crystal  system  theory  remark  result
(0001) surface of β-Si$_3$N$_4$ with OH and NH coverages of 6.0 and 6.0 nm⁻²  N atom (in C12H33HfN4; bonded to 2 C and Hf; one of 3 alike) of reacted Hf(NEtMe)4 (turned into C12H33HfN4 (with H from the slab, on O)), surface coverage 0.67 nm⁻²  r2SCAN on r2SCAN+rVV10 geometries  the surface is metastable, as it has a lower form; other products may be lower  Bader effective charge of nitrogen in the ground state -1.28 e; QTAIM charge of N in the presence of the core hole, including the hole's charge -1.20 e; number of electrons gained by the adsorbate on core-hole formation from Bader analysis, which overestimates the charge transfer 0.10; range of initial-state N 1s core-level shifts among like atoms (max − min) 0.60 eV
gallium(III) nitride  Li$_{\mathrm{i}}$–Be$_{\mathrm{Ga}}$, defect charge of 0  r2SCAN  -  N Bader charge (one atom, 1.6 Å from the defect center) -1.75 e; N Bader charge (mean of 2 atoms, 1.8 Å from defect centre) -1.75 e; Ga Bader charge (mean of 4 atoms, 2.7 Å from defect centre) 1.57 e; N Bader charge (one atom, 2.7 Å from the defect center) -1.78 e; N Bader charge (mean of 2 atoms, 2.9 Å from defect centre) -1.66 e; N Bader charge (one atom, 3.1 Å from the defect center) -1.62 e